Simulation summary

RuCl(CO)2 adsorbed on Al/Ru-terminated RuAl(110) / rev-vdW-DF2 / adsorbate Ru–C bond length 2.03 Å / adsorbate C–O bond length 1.24 Å / adsorbate Ru–Cl bond length 2.33 Å